DFT results

compound & space group & case & method & remark & result \\
\hline
In-Ga-Zn oxide (amorphous, 1:1:2 metal atomic ratio) & - & Zn atom (bonded to 5 O; 3.05 Å from the defect) at interstitial H (charge -1; as a hydroxyl; nearest metals Zn at 2.4 Å, In at 2.6 Å, In at 2.7 Å, Ga at 2.9 Å and Zn at 2.9 Å) & r²SCAN & such values missed their lab check; a learned potential made the glass; it may ionize in a larger cell; metals trap two of the electrons, and in HSE06 such forms are almost never as stable as charge +1; includes a lasting rearrangement of the glass & C_Q(⁶⁷Zn) 14.9 MHz; asymmetry parameter η of the electric field gradient tensor 0.50 \\
reactant adduct in the vapor-phase ligand-exchange step Ta(CH$_{3}$)$_{3}$Cl$_{2}$ + GeH$_{4}$ → TaH(CH$_{3}$)$_{3}$Cl + GeH$_{3}$Cl & - & spin multiplicity 1 & PW6B95-D3(BJ)//ωB97X-D3(BJ) & not checked against measurements & ΔH(298 K) relative to separated reactants -9.0 kJ/mol \\
AlOF (amorphous) & - & ligand transfer F* + HI → I* + HF, which hands I to a top Al atom (originally bonded to 4 F and 2 O), 1.39 nm² supercell & ωB97M-V//r²SCAN+rVV10 & not checked against measurements; one site of one small amorphous model; the starting site has a lower form & adsorption energy E$_{ads}$ prior to reaction, with negative values for exothermic adsorption -0.61 eV; reaction energy ΔE = E(separated products) − E(separated reactants) 0.44 eV; ΔE from separated reactants to adsorbed products, prior to desorption 0.33 eV; desorption energy (E$_{des}$) of the gas-phase product 0.11 eV \\
clean Mo(110) & - & C atom (in C4H11NSi; bonded to 2 H and C, and to 3 Mo of the surface) of reacted SiH3(NEt2) (split into C4H11NSi (on Mo) and 2 × H (on Mo)), surface coverage 0.89 nm⁻² & r²SCAN+rVV10 & other products may be lower & minimum bond distance r$_{min}$(C–H) 1.11 angstrom; max. C-H bond distance 1.13 angstrom; C–C bond length 1.54 angstrom; shortest C–Mo_surf bond distance 2.38 angstrom; longest adsorbate–surface C–Mo bond 2.49 angstrom; height h above the top non-H atom of the adsorbate-free slab 1.8 angstrom \\
fluorinated ($\bar{1}$11) facet of m-HfO$_{2}$ carrying 18.3 F per nm² & - & one impact of a neutral 50 eV Ar atom, incident at 75° from the normal, on a line that passes 0.66 Å from F 1.8 Å above the top and 1.29 Å from F 1.0 Å above the top, slab at 0 K & PBEsol on r²SCAN geometries & not checked against measurements; one trajectory, not a mean & post-impact energy of the relaxed slab and all species leaving it, kinetic energy excluded, with respect to the original slab and the isolated projectile 1.27 eV \\
hydrogen-passivated Si$_{0.5}$Ge$_{0.5}$(100)-2×1 surface with a single H bonded to every dimer atom & - & etch step (*Ge)2(*SiH)Ge• + HCl(g) → (*Ge)2(*SiH)GeCl + H(g) (the dangling bond taking Cl from HCl), cell area 1.22 nm² & HSE06-D3(BJ)//r²SCAN+rVV10 with a ωB97M-V cluster correction & not checked against measurements; one random arrangement of the alloy & adsorption energy ΔE$_{ads}$ of the unreacted species (more negative = more strongly bound) -0.19 eV; reaction energy ΔE$_{r}$ (free reactants → free products) 0.79 eV; reaction energy before product desorption (relative to isolated reactants) 0.85 eV; desorption energy of the gas-phase product -0.06 eV \\
α-aluminum oxide & R$\bar{3}$c, rhombohedral & complex of Ge at the Al position and C at the O position, lowest-energy structure taken separately for each charge & DD-r²SCAN & not checked against measurements & min eig(P$_{ij}$), elastic dipole tensor, q = -1, E$_{F}$ − E$_{VBM}$ = 0 (positive for expansion) 7.6 eV; intermediate principal component of the defect elastic dipole in charge state -1, Fermi energy at the valence-band maximum, positive for a defect that expands the host 17.5 eV; largest principal value of the elastic dipole tensor in charge state -1 with the Fermi level at the VBM (positive for lattice expansion) 20.9 eV \\
In-Zn-O in the amorphous phase (In:Zn at. ratio 5:1) & - & O atom (bonded to 4 In; 3.10 Å from the defect) at interstitial H (charge -1; as a hydroxyl; nearest metals Zn at 2.2 Å, In at 2.3 Å, In at 2.6 Å, In at 2.8 Å and In at 3.4 Å) & LAK on r²SCAN geometries & such values missed their lab check; a learned potential made the glass; it may ionize in a larger cell; metals trap two of the electrons, and in HSE06 such forms are almost never as stable as charge +1 & NQCC C_Q for ¹⁷O 1.84 MHz \\